{"formula": "AuAlWO6", "sg": "Pbcm", "xc": "r2SCAN meta-GGA", "E_f [eV/atom]": -1.92}